The initial uptake of SiH2Cl2 with no inhibitor on pristine p(2×2) Ge(100) with tilted dimers versus an amorphous Al2O3 surface with a coverage of 7.2 OH per nm² (precursor at 10 Pa) was studied in transition-state theory on rev-vdW-DF2//r²SCAN+rVV10 (no better than guessing on published processes) (remark: this method missed its lab check on sticking probabilities; first steps on ideal surfaces, not a film's selectivity; one patch of a glass that a learned potential made; the limits are for a further step that takes 1 s or no time; the slab has a lower form; this approach missed its lab check on selectivity; uptake on Al2O3 may be too high), where its log10(uptake rate on bare Ge / uptake rate on Al2O3) at 400 °C (lower bound) equals -6.5, its log10(uptake rate on bare Ge / uptake rate on Al2O3) at 500 °C (lower bound) equals -7.2, its log10(uptake rate on bare Ge / uptake rate on Al2O3) at 600 °C (lower bound) equals -7.6, its upper-bound log10 relative uptake rate on clean, unpassivated Ge with respect to Al2O3 at 400 °C equals -3.6, its upper-bound log10 relative uptake rate on clean, unpassivated Ge with respect to Al2O3 at 500 °C equals -3.1 and its upper-bound log10 relative uptake rate on clean, unpassivated Ge with respect to Al2O3 at 600 °C equals -2.7.